Computed values

monoclinic YAl3N4 in No. 8 was studied in r²SCAN, where its rms displacement of N along the a axis at 298 K equals 0.070 Å, its u_rms(N) along b at 298 K equals 0.069 Å and its u_rms,∥c(N, 298 K) equals 0.069 Å.
Within r2SCAN+rVV10, wurtzite InSb in No. 186 is found to have a u_rms,∥c(In, 298 K) of 0.124 Å, an rms vibrational amplitude of indium in a direction perpendicular to c at 298 K of 0.129 Å, a u_rms,∥c(Sb, 298 K) of 0.112 Å and an rms vibrational amplitude of antimony in a direction perpendicular to c at 298 K of 0.120 Å.
stannite-type Cu2FeSnSe4 was studied in r²SCAN, where its u_rms,∥c(Se, 298 K) equals 0.101 Å and its rms vibrational amplitude of selenium in a direction perpendicular to c at 298 K equals 0.106 Å.
Within r²SCAN, hexagonal MnTa4S8 in No. 194 is found to have a u_rms,∥c(Mn, 298 K) of 0.077 Å, an rms vibrational amplitude of manganese in a direction perpendicular to c at 298 K of 0.097 Å, a u_rms,∥c(Ta, 298 K) of 0.073 Å, an rms vibrational amplitude of tantalum in a direction perpendicular to c at 298 K of 0.062 Å, a u_rms,∥c(S, 298 K) of 0.077 Å and an rms vibrational amplitude of sulfur in a direction perpendicular to c at 298 K of 0.072 Å.